Calculated properties

1. V_O near the a-SiO₂/a-InGaZnO₄ interface, distance to interface 1 = 4.1 Å, in a-SiO₂, Si coordination number 2: HISS (remark: one site in one model; one charge is only metastable; not converged with the cell's size; the same calculation in HSE06 missed its lab check) E(+2/+1) − E_V, with E_V of amorphous InGaZnO₄ 3.80 eV, E(+2/0) − E_V, with E_V of amorphous InGaZnO₄ 3.58 eV